Simulation summary

monoclinic AlGa3P4 [No. 8], under biaxial strain of +1% in the (010) plane; MS2; hole mass (harmonic mean over directions): 0.287 m_e
ZnP4 [P41212], +1.2% uniaxial strain along [100]; PBEsol; hole mass (harmonic mean over directions): 0.512 m_e; energy relative to the unstrained cell: 0.680 meV/atom; uniaxial stress, positive in tension: 1.097 GPa
monoclinic GeN4Si2 [No. 11], +2% strain along the [100] axis, no transverse cell relaxation; LDA; hole mass (harmonic mean over directions): 1.176 m_e; energy relative to the unstrained cell: 4.729 meV/atom; uniaxial stress, positive in tension: 7.152 GPa
tetragonal PbTiO3 [P4mm]; rev-vdW-DF2; hole mass (harmonic mean over directions): 0.493 m_e
rhombohedral AgBS2 [No. 160]; PBE; hole mass (harmonic mean over directions): 0.664 m_e
alpha-germanium nitride, -2.25% strain along the [1-100] axis, no transverse cell relaxation; PBEsol (remark: doubtful); hole mass (harmonic mean over directions): 1.387 m_e; energy relative to the unstrained cell: 6.178 meV/atom
Sb2SeTe2, 2D form, +2.25% equibiaxial in-plane strain; PBE; hole mass (harmonic mean over directions): 0.698 m_e
forsterite (magnesium orthosilicate) [No. 62], ε_[100] = +1.6%, uniaxial; PBEsol; hole mass (harmonic mean over directions): 2.187 m_e; energy relative to the unstrained cell: 1.201 meV/atom; uniaxial stress, positive in tension: 2.562 GPa
sillimanite (Al2SiO5) [Pnma]; PBE; hole mass (harmonic mean over directions): 2.475 m_e
K2CdF2Cl2 [P4/mmm]; LDA; hole mass (harmonic mean over directions): 0.861 m_e
monoclinic CaMgN2Zn [No. 13], in the SrMgZnN2 lattice; PBEsol; hole mass (harmonic mean over directions): 0.315 m_e
orthorhombic AsGa2P [No. 31], under biaxial strain of +1% in the (001) plane; mBJ; hole mass (harmonic mean over directions): 0.247 m_e